Computed values

Compound  Symmetry  Method  Result
K2ReBr4F2  C2/m, no. 12  hybrid DFT (HSE06)  theoretical smallest direct band-gap energy Eg,dir 2.73 eV
intermetallic Nb2FeIr5  Amm2, no. 38  DFT (r2SCAN)  electronic density of states N(EF) with SO coupling 0.58 per eV per atom; cohesive energy with SOC 6.70 eV atom⁻¹